Calculated properties

* Bi3As5O12 (space group P1, triclinic): r2SCAN+D4 density ρ 6.42 g cm⁻³, ΔE vs. competing phases 10 meV per atom